[rev-vdW-DF2] Co_Mo point defect in suspended monolayer 2H-MoS2 (remark: not checked against measurements): ΔHf(q = 0) vs hcp Co and bcc Mo = 4.04 eV
[HSE06] S interstitial defect inside an unsupported 2H-WS2 monolayer with 4% in-plane biaxial tensile strain (remark: the same atoms are lower as another defect; not checked against measurements): ΔHf for q = 0 with α-S as the reservoir = 4.80 eV, E^f(q = 0) at the W-rich limit = 6.09 eV, E^f(q = 0) at the S-rich limit = 4.80 eV
[HSE06] O2 on Se's site in free-standing monolayer 2H-WSe2 (remark: a lower bound, as the guest's own compounds aren't counted; not checked against measurements): neutral-state formation energy, W-rich, relative to O2 gas for O = -2.23 eV, neutral-state formation energy, Se-rich, relative to O2 gas for O = -1.26 eV